First-principles data

With r2SCAN meta-GGA, we obtain for SnGaTi<sub>2</sub>Ge<sub>2</sub> (space group P1) a mean distance from Sn to its 12 nearest neighbours of 2.955 Å.